First-principles data

When P42/nmc tetragonal ZrO2 containing 6.25% germanium and 6.25% tin on the metal sites (stress-free, one quasi-random Zr28Ge2Sn2O64 cell) is calculated with r2SCAN (remark: not checked against measurements), the shortest pseudocubic lattice parameter is 5.073 angstrom, the length of the middle pseudocubic axis is 5.081 angstrom and the largest pseudocubic lattice parameter is 5.269 angstrom.
We ran r²SCAN+rVV10 on ZrO2 + 6.25 at.% La + 6.25 at.% Nb (cation basis), orthorhombic Pbca, antipolar (clamped to the polar phase's (001) plane at 0% biaxial strain, in its own lowest orientation, one quasi-random Zr28La2Nb2O64 cell) (remark: not checked against measurements) and found that its shortest pseudocubic lattice parameter is 5.067 angstrom, its length of the middle pseudocubic axis is 5.097 angstrom and its largest pseudocubic lattice parameter is 5.293 angstrom.
When Sc-doped m-Hf0.75Zr0.25O2 (P21/c), 12.5 cat% Sc, with 3.12% compensating O vacancies (stress-free, one quasi-random Hf21Zr7Sc4O62 cell) is calculated with r²SCAN+rVV10 (remark: not checked against measurements), the shortest pseudocubic lattice parameter is 5.123 angstrom, the length of the middle pseudocubic axis is 5.169 angstrom and the largest pseudocubic lattice parameter is 5.274 angstrom.
We ran PBEsol on the tetragonal P42/nmc phase of HfO2 with Sr on 3.12% of the cation sublattice, 1.56% of O sites vacant for charge compensation and a further 1.56% vacant without compensation (stress-free, one quasi-random Hf31SrO62 cell) (remark: not checked against measurements; the tetragonal cell is distorted, and is tetragonal only on average) and found that its shortest pseudocubic lattice parameter is 5.079 angstrom, its length of the middle pseudocubic axis is 5.079 angstrom and its largest pseudocubic lattice parameter is 5.139 angstrom.
We ran PBEsol on aluminum-doped tetragonal ZrO2 (space group P42/nmc) with Al on 12.5% of its cation sites and compensating vacancies on 3.12% of its O sites (clamped to the polar phase's (001) plane at +2% biaxial strain, in its own lowest orientation, one quasi-random Zr28Al4O62 cell) (remark: not checked against measurements; the tetragonal cell is distorted, and is tetragonal only on average) and found that its shortest pseudocubic lattice parameter is 5.028 angstrom, its length of the middle pseudocubic axis is 5.109 angstrom and its largest pseudocubic lattice parameter is 5.366 angstrom.
We ran r2SCAN on antipolar orthorhombic (Pbca) Hf0.5Zr0.5O2 with Gd on 12.5% of the cation sites and compensating vacancies on 3.12% of the O sites (clamped to the polar phase's (001) plane at -2% biaxial strain, in its own lowest orientation, one quasi-random Hf14Zr14Gd4O62 cell) (remark: not checked against measurements) and found that its shortest pseudocubic lattice parameter is 4.996 angstrom, its length of the middle pseudocubic axis is 5.179 angstrom and its largest pseudocubic lattice parameter is 5.308 angstrom.
We ran r²SCAN+rVV10 on Sc-doped antipolar orthorhombic Pbca Hf0.5Zr0.5O2 with 12.5% Sc on the cation sites and 3.12% charge-compensating O vacancies on the O sites (clamped to the polar phase's (111) plane at -2% biaxial strain, in its own lowest orientation, one quasi-random Hf14Zr14Sc4O62 cell) (remark: not checked against measurements) and found that its shortest pseudocubic lattice parameter is 4.979 angstrom, its length of the middle pseudocubic axis is 5.055 angstrom and its largest pseudocubic lattice parameter is 5.178 angstrom.
We ran LDA on Hf0.5Zr0.5O2 + 3.12 at.% La + 3.12 at.% P (cation basis), orthorhombic Pbca, antipolar (stress-free, one quasi-random Hf15Zr15LaPO64 cell) (remark: not checked against measurements) and found that its shortest pseudocubic lattice parameter is 4.985 angstrom, its length of the middle pseudocubic axis is 5.054 angstrom and its largest pseudocubic lattice parameter is 5.219 angstrom.
We ran r2SCAN on polar o-Hf0.5Zr0.5O2 with 3.12% of the cations replaced by Be and 1.56% of the O sites left vacant as compensation (clamped to the polar phase's (001) plane at +2% biaxial strain, in its own lowest orientation, one quasi-random Zr16Hf15BeO63 cell) (remark: not checked against measurements) and found that its shortest pseudocubic lattice parameter is 5.000 angstrom, its length of the middle pseudocubic axis is 5.150 angstrom and its largest pseudocubic lattice parameter is 5.366 angstrom.
We ran LDA on Pbcn-phase HfO2 with Si and Ce substituting 3.12% and 3.12% of the cations, respectively (stress-free, one quasi-random Hf30SiCeO64 cell) (remark: not checked against measurements) and found that its shortest pseudocubic lattice parameter is 4.895 angstrom, its length of the middle pseudocubic axis is 5.121 angstrom and its largest pseudocubic lattice parameter is 5.589 angstrom.
When antipolar orthorhombic (Pbca) HfO2 with S on 3.12% of the anion sites (stress-free, Hf32O62S2 cell) is calculated with LDA (remark: not checked against measurements), the shortest pseudocubic lattice parameter is 4.974 angstrom, the length of the middle pseudocubic axis is 5.024 angstrom and the largest pseudocubic lattice parameter is 5.217 angstrom.
We ran r²SCAN+rVV10 on non-polar orthorhombic (Pbcn) ZrO2 with Se on 6.25% of the anion sites (stress-free, Zr32O60Se4 cell) (remark: not checked against measurements) and found that its shortest pseudocubic lattice parameter is 5.160 angstrom, its length of the middle pseudocubic axis is 5.194 angstrom and its largest pseudocubic lattice parameter is 5.665 angstrom.
When polar o-HfO2 with 6.25% of the cations replaced by In and 1.56% of the O sites left vacant as compensation (clamped to the polar phase's (001) plane at +2% biaxial strain, in its own lowest orientation, one quasi-random Hf30In2O63 cell) is calculated with r²SCAN+rVV10 (remark: not checked against measurements), the shortest pseudocubic lattice parameter is 4.970 angstrom, the length of the middle pseudocubic axis is 5.129 angstrom and the largest pseudocubic lattice parameter is 5.337 angstrom.
We ran PBEsol on monoclinic HfO2, space group P21/c, with Ca on 6.25% and W on 6.25% of cation sites (stress-free, one quasi-random Hf28Ca2W2O64 cell) (remark: not checked against measurements) and found that its shortest pseudocubic lattice parameter is 5.105 angstrom, its length of the middle pseudocubic axis is 5.184 angstrom and its largest pseudocubic lattice parameter is 5.269 angstrom.
When monoclinic Hf0.5Zr0.5O2, space group P21/c, with Y on 6.25% and W on 3.12% of cation sites (stress-free, one quasi-random Zr15Hf14Y2WO64 cell) is calculated with LDA (remark: not checked against measurements), the shortest pseudocubic lattice parameter is 5.080 angstrom, the length of the middle pseudocubic axis is 5.173 angstrom and the largest pseudocubic lattice parameter is 5.234 angstrom.
When antipolar orthorhombic (Pbca) Hf0.5Zr0.5O2 with Ag on 6.25% of the cation sites and compensating vacancies on 4.69% of the O sites (stress-free, one quasi-random Hf15Zr15Ag2O61 cell) is calculated with r²SCAN+rVV10 (remark: not checked against measurements), the shortest pseudocubic lattice parameter is 4.999 angstrom, the length of the middle pseudocubic axis is 5.112 angstrom and the largest pseudocubic lattice parameter is 5.239 angstrom.
We ran r2SCAN on Ga-doped antipolar orthorhombic Pbca ZrO2 with 6.25% Ga on the cation sites and 1.56% charge-compensating O vacancies on the O sites (clamped to the polar phase's (111) plane at -1% biaxial strain, in its own lowest orientation, one quasi-random Zr30Ga2O63 cell) (remark: not checked against measurements) and found that its shortest pseudocubic lattice parameter is 5.019 angstrom, its length of the middle pseudocubic axis is 5.077 angstrom and its largest pseudocubic lattice parameter is 5.236 angstrom.
We ran PBEsol on Al-doped antipolar orthorhombic Pbca HfO2 with 12.5% Al on the cation sites and 3.12% charge-compensating O vacancies on the O sites (clamped to the polar phase's (111) plane at -2% biaxial strain, in its own lowest orientation, one quasi-random Hf28Al4O62 cell) (remark: not checked against measurements) and found that its shortest pseudocubic lattice parameter is 4.935 angstrom, its length of the middle pseudocubic axis is 4.986 angstrom and its largest pseudocubic lattice parameter is 5.166 angstrom.
We ran HSE06 on monoclinic (P21/c) HfO2 with Y on 3.12% of the cation sites and V on 3.12% of the cation sites (stress-free, one quasi-random Hf30YVO64 cell) (remark: not checked against measurements) and found that its shortest pseudocubic lattice parameter is 5.130 angstrom, its length of the middle pseudocubic axis is 5.161 angstrom and its largest pseudocubic lattice parameter is 5.327 angstrom.
We ran PBEsol on Ho-doped antipolar orthorhombic Pbca HfO2 with 18.8% Ho on the cation sites and 4.69% charge-compensating O vacancies on the O sites (stress-free, one quasi-random Hf26Ho6O61 cell) (remark: not checked against measurements; a more distorted form of the stress-free antipolar phase is lower) and found that its shortest pseudocubic lattice parameter is 5.067 angstrom, its length of the middle pseudocubic axis is 5.116 angstrom and its largest pseudocubic lattice parameter is 5.237 angstrom.
When non-polar orthorhombic (Pbcn) HfO2 with Ti on 6.25% of the cation sites (clamped to the polar phase's (001) plane at +2% biaxial strain, in its own lowest orientation, one quasi-random Hf30Ti2O64 cell) is calculated with r²SCAN+rVV10 (remark: not checked against measurements), the shortest pseudocubic lattice parameter is 5.098 angstrom, the length of the middle pseudocubic axis is 5.326 angstrom and the largest pseudocubic lattice parameter is 5.505 angstrom.
When polar o-ZrO2 with 12.5% of the cations replaced by Gd and 3.12% of the O sites left vacant as compensation (clamped to the polar phase's (001) plane at -2% biaxial strain, in its own lowest orientation, one quasi-random Zr28Gd4O62 cell) is calculated with r2SCAN (remark: not checked against measurements), the shortest pseudocubic lattice parameter is 5.019 angstrom, the length of the middle pseudocubic axis is 5.203 angstrom and the largest pseudocubic lattice parameter is 5.347 angstrom.
When monoclinic Hf0.5Zr0.5O2, space group P21/c, with Ti substituted on 12.5% of the cation sublattice (clamped to the polar phase's (001) plane at -2% biaxial strain, in its own lowest orientation, one quasi-random Hf14Zr14Ti4O64 cell) is calculated with r2SCAN (remark: not checked against measurements), the shortest pseudocubic lattice parameter is 4.909 angstrom, the length of the middle pseudocubic axis is 5.161 angstrom and the largest pseudocubic lattice parameter is 5.330 angstrom.
When polar orthorhombic (Pca21) ZrO2 with Be on 3.12% of the cation sites and compensating vacancies on 1.56% of the O sites (clamped to the polar phase's (001) plane at +2% biaxial strain, in its own lowest orientation, one quasi-random Zr31BeO63 cell) is calculated with r2SCAN (remark: not checked against measurements), the shortest pseudocubic lattice parameter is 5.026 angstrom, the length of the middle pseudocubic axis is 5.191 angstrom and the largest pseudocubic lattice parameter is 5.391 angstrom.